Crystal	Symmetry	System	Theory	Remark	Result
SrVO3/t-KNbO3 (P4mm)/SrVO3 (001) junction with SrO-terminated electrodes at zero bias (short circuit)	-	17 cation planes thick, ending in NbO2, cubic perovskite SrVO3 strained to fit the film, abrupt single-domain model	PBEsol with a finer k-mesh on r2SCAN+rVV10 geometries	the same calculation in HSE06 missed its lab check; sensitive to the k-mesh; carriers spilled into the film in r2SCAN+rVV10, so barriers and fields reflect a pinned band edge, not the interface	electron injection barrier at the electrode from which the polarization points away -0.14 eV; n-type Schottky barrier with polarisation pointing towards the interface -0.36 eV; p-type SBH (polarization away from the interface) 1.68 eV; hole injection barrier at the electrode to which the polarization points 1.90 eV
gaseous MoO2Cl2(NCMe)	-	NCMe: acetonitrile	PBE0-D3(BJ)	-	r(Mo-O) between the central atom and the ligand 1.662 Å; r(Mo-Cl) between the central atom and the ligand 2.287 Å; r(Mo-N) between the central atom and the ligand 2.466 Å; q(Mo) of the central atom, IAO 1.57 e; Bader partial charge on the Mo centre 2.53 e
(Zn, Mo) co-doped layered hexagonal GaN with 6.25% Zn and 2.08% Mo on the cation sites, layers held flat	-	stress-free, one quasi-random Ga44Zn3MoN48 cell	r2SCAN meta-GGA	not checked against measurements	lattice parameter a 3.308 Å; lattice constant c 4.761 Å
W(110) (clean surface)	-	reaction Mo(NtBu)2(NMe2)2 → Mo(NtBu)2(NMe2)* + NMe2* (Mo(NtBu)2(NMe2)2 = bis(tert-butylimido)bis(dimethylamido)molybdenum) at a full inhibitor layer of trimethoxy(propyl)silane (bound by Si(nPr)(OMe)3 → SiC5H13O2* + CH2O* + ½ H2; 2.0 per nm²), less one molecule per cell,, 1.48 nm² cell	optB88-vdW//r2SCAN+rVV10	not checked against measurements; the reference layer relaxed to a lower form	reaction energy from the separated reactants to the adsorbed products -1.58 eV
2H-WSe2 (space group P63/mmc) with Ta replacing 3.12% of the W atoms (5.0×10²⁰ cm⁻³)	-	bulk layered crystal, periodic array of neutral dopants, at the undoped r2SCAN+rVV10 lattice, no spin-orbit coupling	LAK on r2SCAN+rVV10 geometries	not checked against measurements; the sampled k-points may miss some valleys	depth of the Fermi level below the VBM (pristine host, same hole density, compensating jellium) 0.265 eV
β-Si3N4	-	carbon-oxygen pair (C_Si–O_N), charge -2, spin 1/2, on the N site with 3 Si at a mean 1.74 Å, about C1 symmetry, nucleus: Si with 4 N at 1.72 to 1.77 Å, 3.04 Å from the atom with the most spin	HSE06 hybrid DFT	-	Voronoi atomic spin population ρ 0.023 electrons; s contribution to the site's PAW-sphere spin magnetisation 0.002 electrons; net p-electron spin within the atom's projector augmented-wave sphere 0.006 electrons; N_d↑ − N_d↓ in the atom's PAW sphere 0.006 electrons
I⁺ loss from the rearranged gas-phase NiI(NH2)⁺ ion to give Ni(NH2)	-	-	ωB97M-V//ωB97X-D3(BJ)	not checked against measurements; includes a large, rough spin-orbit shift; a ground state's spin is unsure	D(0 K) 4.22 eV
electron-attachment-induced fragmentation of vapor-phase TaO2Cl into TaOCl⁻ and neutral O	-	-	CCSD(T)//ωB97X-D3(BJ)	not checked against measurements	E_th (thermochemical, 0 K) 5.05 eV
the gas-phase oxidative addition Pt(CH3)2(CO) + H2 → PtH2(CH3)2(CO)	-	-	ωB97M-V//ωB97X-D3(BJ)	this method missed its lab check on activation energies; strong spin-orbit coupling is left out	enthalpy change from the isolated reactants to the transition state of step 1 of 2 on the S = 1 surface at 298 K 180.2 kJ mol⁻¹
gas-phase reaction AsH2(OEt) → AsH + EtOH	-	-	ωB97M-V//PBE0-D3(BJ)	not checked against measurements; the products need a change of spin	ΔH^‡(298 K), single step 211.7 kJ mol⁻¹; Gibbs activation energy of the one-step reaction at 298 K and 1 bar 210 kJ mol⁻¹; Gibbs activation energy of the one-step reaction at 500 K and 1 bar 208 kJ mol⁻¹; Gibbs activation energy of the one-step reaction at 700 K and 1 bar 207 kJ mol⁻¹
H/Si(110) at a coverage of one H on every top-layer Si atom	-	etch step H2O2(g) → H2O (near the surface, with no covalent bond to it) + O (on the site's own Si and its neighbour Si), with the surface's Si-Si (the named bond) parted (the first reaction of H2O2 near the Si-Si chain bond of (*Si)(*SiH)SiF2; once the site has reacted with 1 HF), 1.25 nm² cell	rev-vdW-DF2//r2SCAN+rVV10	r2SCAN+rVV10 missed its lab check on barriers; another bond may react more easily	forward barrier from the adsorbed state 0.21 eV; ΔE_TS vs. isolated reactants -0.10 eV; reverse barrier 5.12 eV
CH3CCH2 adsorbed on Cu(111)	-	-	rev-vdW-DF2	-	adsorbate net charge from Bader charge analysis -0.34 e; ΔΦ (after minus before adsorption) at one adsorbate per 0.9 nm² -0.55 eV; highest harmonic wavenumber of the adsorbate 2998 cm-1
alpha-Al2O3	-	carbon-germanium pair (C_Al–Ge_Al), charge +2, atom: C with 3 O at 1.30 Å, part of the defect	r2SCAN ΔSCF	such values missed their lab check; less sure, as charge may have moved towards the hole	C 1s core-level binding energy shift relative to substitutional C on the Al site in charge state +1 0.33 eV; core-hole screening contribution to the C 1s binding-energy shift with respect to substitutional C_Al with charge +1 0.05 eV
InP	#216	cleavage fracture on (110) planes	r2SCAN meta-GGA	this method missed its lab check; leaves out plastic flow and lattice trapping	minimum Griffith mode-I fracture toughness over crack-front directions 0.357 MPa m^0.5; ideally brittle (Griffith) mode I toughness, maximised over crack front orientation 0.387 MPa m^0.5
clean TiN (100) facet	-	reaction Mo(PhEt)2 → Mo(PhEt)* + PhEt* (Mo(PhEt)2 = bis(ethylbenzene)molybdenum) at a full inhibitor layer of butylphosphonic acid (bound by BuPO3H2 → PC4H10O3* + ½ H2; 5.6 per nm²), 1.78 nm² cell, gas at 10 Pa	transition-state theory on r2SCAN+rVV10	not checked against measurements; a surface atom is drawn up, over an unknown barrier; from a constrained structure, not a true saddle; its electronic state is in doubt; the inhibitors move aside, over an unknown barrier; with estimated vibrations	log₁₀ of the Arrhenius prefactor for the surface reaction starting from the adsorbed state, in s⁻¹, at 250 °C 12.8; common logarithm of the forward reaction rate coefficient (per second, from the adsorbed state) at 250 °C -92.0
zinc blende Ge0.5Si0.5	-	sodium at an interstitial site, in the growth that favours it most, with chemical potentials relative to the elements of -0.42 eV for Na	r2SCAN with HSE06 band edges	a lower state may be missing; not checked against measurements	formation energy at the VBM for charge state +1 1.27 eV; defect formation energy with E_F halfway between the VBM and CBM 1.81 eV
gas-phase Cl-loss channel [ZrCl3(NSi2H6)]⁺ → [ZrCl2(NSi2H6)]⁺ (isomerized) + Cl	-	-	ωB97M-V//ωB97X-D3(BJ)	not checked against measurements	D(0 K) 1.89 eV
HfSi2	#63	silicon vacancy, the 4c Si site whose nearest neighbor is Si at 2.39 Å	PBEsol + dilute-defect thermodynamics	not checked against measurements	low-T effective defect formation energy, E_f^eff, for the on-stoichiometry crystal 0.82 eV
gas-phase dissociation Ga(MeCp)Me⁻ (rearranged) → GaMe + MeCp⁻	-	-	ωB97M-V//ωB97X-D3(BJ)	not checked against measurements	D(0 K) 1.14 eV
surface step NH3* + Cl* → NH2* + HCl* on the (211) face of rhodium	-	-	harmonic transition-state theory on r2SCAN+rVV10//rev-vdW-DF2	the same calculation in rev-vdW-DF2 missed its lab check on barriers; only an estimate, as no saddle converged; the slab's lower magnetic state isn't used; a reactant or product has no intact minimum	log10 of the forward rate constant in s⁻¹ at 200 °C, per site at unit coverages -6.8; log10 of the forward rate constant in s⁻¹ at 300 °C, per site at unit coverages -3.6; log10 of the forward rate constant in s⁻¹ at 400 °C, per site at unit coverages -1.3
m-HfO2	-	hafnium-site tin, charge +1, spin 1/2, about C1 symmetry, nucleus: Hf with 7 O at 2.03 to 2.21 Å, 2.17 Å from the atom with the most spin	HSE06 hybrid DFT	the isotropic part lacks core polarization	isotropic hyperfine coupling constant of ¹⁷⁷Hf -16.6 MHz; dipolar ¹⁷⁷Hf hyperfine coupling constant T (A∥ = a_iso + 2T) -0.69 MHz
OH-terminated amorphous SiO2 (4.1 OH nm⁻²)	-	reaction O-H* + InMe3 → O-InMe2* + CH4 (first ligand exchange), 1.45 nm² cell	HSE06-D3(BJ)//r2SCAN+rVV10	one patch of a glass that a learned potential made	calculated gap between the highest occupied and lowest unoccupied levels of the unreacted thin slab (surface states included) 7.32 eV; E_HOMO − E_vac of the slab before the reaction step -9.09 eV; energy of the slab's lowest unoccupied state relative to the vacuum level before reaction -1.78 eV; calculated energy gap of the thin slab including surface states at the reaction's saddle point 5.42 eV; calculated thin-slab E_g including surface states after reaction and desorption of any gaseous byproduct 5.97 eV; ε_HOMO of the product slab relative to the vacuum level after removal of any volatile product -7.49 eV
polar orthorhombic (Pca21) ZrO2 with Gd on 6.25% of the cation sites and Nb on 6.25% of the cation sites	-	stress-free, one quasi-random Zr28Gd2Nb2O64 cell, lowest unconstrained path found for polarization reversal in 32 formula units	r2SCAN+rVV10	not checked against measurements	ferroelectric switching barrier 25.4 meV per formula unit
O vacancy near the (1-100)-oriented 4H-SiC/SiO2 interface	-	1.2 Å into the amorphous SiO2 from interface 2, at a site bonded to 2 Si	HSE06 hybrid DFT	one site in one model; the defect moves or rebonds away from this site; this method missed its lab check	Fermi level above the 4H-SiC VBM at which charge states 0 and -2 have equal formation energy 2.51 eV; 0/-2 transition level below the CBM of 4H-SiC 0.63 eV; Fermi level above the amorphous SiO2 VBM at which charge states 0 and -2 have equal formation energy 4.97 eV; conduction band minimum of amorphous SiO2 minus the (0/-2) charge transition level 2.50 eV